DFT results

Within r2SCAN+rVV10, a palladium dopant on a silicon site ($\mathrm{Pd_{Si}}$) in epsilon-FeSi-type nickel monosilicide (sublattice concentration 1/16) is found to have a substitution energy of -1.6 eV.

A zirconium dopant on a hafnium site ($\mathrm{Zr_{Hf}}$) in intermetallic ScHfRuCo (space group P4mm, tetragonal) (sublattice concentration 1/8) was studied in DFT (PBEsol), where its substitution energy equals 0.2 eV.

A copper dopant on an iridium site ($\mathrm{Cu_{Ir}}$) (site 1 of 2) in intermetallic NbWIr$_3$Co$_3$ (space group Amm2, orthorhombic) (sublattice concentration 1/12) was studied in MACE-MPA-0 (machine-learned potential), where its substitution energy equals 1.0 eV.

Al substituting for Si (site 4 of 9) in Sn2GeSi9 (space group Pmm2) (1 in 36) was studied in HSE06 hybrid DFT (remark: doubtful: it includes the strain energy of another functional's geometry), where its substitution energy equals 0.8 eV.

Within r2SCAN+rVV10, a ruthenium dopant on an iron site ($\mathrm{Ru_{Fe}}$) (next to 8 Fe) in D03-ordered triiron aluminide (sublattice concentration 1/24) (remark: doubtful: it includes the strain energy of another functional's geometry) is found to have a substitution energy of 0.2 eV.

Within r2SCAN+D4, an antimony dopant on a tellurium site ($\mathrm{Sb_{Te}}$) (site 1 of 2) in Ag$_2$Ga$_2$STe$_3$ (space group C2, monoclinic) (sublattice concentration 1/12) (remark: doubtful: it includes the strain energy of another functional's geometry) is found to have a substitution energy of 1.1 eV.

Within TM, a silver dopant on a tantalum site ($\mathrm{Ag_{Ta}}$) in M'-yttrium tantalate (sublattice concentration 1/4) (remark: doubtful: it includes the strain energy of another functional's geometry) is found to have a substitution energy of 12.6 eV.

Within r2SCAN meta-GGA, a tin dopant on a vanadium site ($\mathrm{Sn_{V}}$) in tantalum vanadium oxide TaVO$_5$ (space group P4/nmm, tetragonal) (sublattice concentration 1/4) (remark: doubtful) is found to have a substitution energy of 6.0 eV.

Ge substituting for Al in Zr5Al3N (space group P63/mcm) (1 in 12) was studied in PET-OMat-S (machine-learned potential), where its substitution energy equals -1.0 eV.

Se substituting for Br in NaIBr2 (space group P63/mmc) (1 in 16) was studied in r2SCAN+D3(BJ)-ATM, where its substitution energy equals 1.7 eV.

Within r2SCAN meta-GGA, Ru substituting for Cu in 3R β-CuCNS (space group R3m) (1 in 8) is found to have a substitution energy of 2.3 eV.

Within MACE-MPA-0 (machine-learned potential), a tungsten dopant on a cadmium site ($\mathrm{W_{Cd}}$) in chalcopyrite cadmium tin arsenide (sublattice concentration 1/8) is found to have a substitution energy of 2.7 eV.

Within PET-OMat-S (machine-learned potential), a silver dopant on a copper site ($\mathrm{Ag_{Cu}}$) (7-fold site) in intermetallic SrCuBi (space group R3m, rhombohedral) (sublattice concentration 1/8) is found to have a substitution energy of -0.2 eV.

An aluminum dopant on a silicon site ($\mathrm{Al_{Si}}$) in HfGe$_2$Si$_3$N$_8$ (space group R-3m, rhombohedral) (sublattice concentration 1/6) was studied in MACE-MPA-0 (machine-learned potential), where its substitution energy equals -0.6 eV.

A gallium dopant on an aluminum site ($\mathrm{Ga_{Al}}$) (next to 1 As and 3 Sb) in Al$_4$PAsSb$_2$ (space group P3m1, trigonal) (sublattice concentration 1/36) was studied in HSE06 hybrid DFT (remark: doubtful: it includes the strain energy of another functional's geometry), where its substitution energy equals 0.1 eV.

Ni substituting for Pt (next to 8 Al and 2 Cu) in RhPt2CuAl8 (space group P422) (1 in 4) was studied in r2SCAN meta-GGA, where its substitution energy equals 1.1 eV.

An arsenic dopant on a sulfur site ($\mathrm{As_{S}}$) (site 6 of 7) in TiMo$_3$S$_7$Se (space group Pm, monoclinic) (sublattice concentration 1/28) was studied in MACE-MPA-0 (machine-learned potential) (remark: doubtful: it includes the strain energy of another functional's geometry), where its substitution energy equals 1.6 eV.

An yttrium dopant on a barium site ($\mathrm{Y_{Ba}}$) in intermetallic Ba$_2$Ag$_3$Sn$_5$ (space group C222, orthorhombic) (sublattice concentration 1/6) was studied in r2SCAN meta-GGA, where its substitution energy equals 1.5 eV.

Os substituting for Fe in Sc3Fe2Co7 (space group R-3m) (1 in 6) was studied in DFT (PBEsol), where its substitution energy equals 0.3 eV.

Within HSE06 hybrid DFT, a silicon dopant on a carbon site ($\mathrm{Si_{C}}$) (next to 3 Nb and 3 V) in tantalum niobium vanadium carbide TaNb$_4$VC$_3$ (space group P3m1, trigonal) (sublattice concentration 1/12) is found to have a substitution energy of 2.8 eV.

Within HSE06 hybrid DFT, a gallium dopant on a lead site ($\mathrm{Ga_{Pb}}$) in calcium lead sulfide CaPb$_4$S$_5$ (space group I4/m, tetragonal) (sublattice concentration 1/12) (remark: doubtful: it includes the strain energy of another functional's geometry) is found to have a substitution energy of 1.1 eV.

Within DFT (PBEsol), a gold dopant on a magnesium site ($\mathrm{Au_{Mg}}$) (site 2 of 3) in intermetallic Mg$_6$LaCu$_2$ (space group P4/mmm, tetragonal) (sublattice concentration 1/24) is found to have a substitution energy of -1.2 eV.

A strontium dopant on a bismuth site ($\mathrm{Sr_{Bi}}$) (site 2 of 2) in rhombohedral barium bismuthate (space group R-3, rhombohedral) (sublattice concentration 1/8) was studied in HSE06 hybrid DFT (remark: doubtful: it includes the strain energy of another functional's geometry), where its substitution energy equals -2.9 eV.

A cadmium dopant on a calcium site ($\mathrm{Cd_{Ca}}$) (16-fold site) in intermetallic Ca$_3$PdZn$_8$ (space group C2/m, monoclinic) (sublattice concentration 1/9) was studied in rev-vdW-DF2 (remark: doubtful: it includes the strain energy of another functional's geometry), where its substitution energy equals 0.6 eV.

Within DFT (PBEsol), an iridium dopant on a rhodium site ($\mathrm{Ir_{Rh}}$) in intermetallic RhInBi (space group F-43m, cubic) (sublattice concentration 1/8) is found to have a substitution energy of 0.6 eV.

Within DFT (PBEsol), a gallium dopant on a boron site ($\mathrm{Ga_{B}}$) in tantalum chromium boride Ta$_2$CrB$_2$ (space group P4/mbm, tetragonal) (sublattice concentration 1/12) is found to have a substitution energy of 2.9 eV.

A hafnium dopant on a barium site ($\mathrm{Hf_{Ba}}$) in barium copper oxide Ba$_2$CuO$_3$ (space group Immm, orthorhombic) (sublattice concentration 1/10) was studied in HSE06 hybrid DFT, where its substitution energy equals -3.3 eV.

Ge substituting for In (site 3 of 5) in In5Ga2As2Sb5 (space group Cm) (1 in 15) was studied in r2SCAN meta-GGA, where its substitution energy equals 1.1 eV.

Pt substituting for Ta (site 1 of 3) in Ta5Si3 (space group Fmmm) (1 in 20) was studied in DFT (PBEsol), where its substitution energy equals 0.6 eV.

A phosphorus dopant on a germanium site ($\mathrm{P_{Ge}}$) (site 1 of 5) in Sn$_3$Si$_3$CGe$_5$ (space group Cm, monoclinic) (sublattice concentration 1/15) was studied in DFT (PBEsol), where its substitution energy equals -0.1 eV.

Within HSE06 hybrid DFT, Si substituting for Ga (4-fold site) in Ga4AlN3P2 (space group C2) (1 in 12) is found to have a substitution energy of 0.9 eV.

A cobalt dopant on an iridium site ($\mathrm{Co_{Ir}}$) in lanthanum iridium oxide LaIrO$_4$ (space group P2$_1$/c, monoclinic) (sublattice concentration 1/4) was studied in HSE06 hybrid DFT (remark: doubtful: it includes the strain energy of another functional's geometry), where its substitution energy equals -2.2 eV.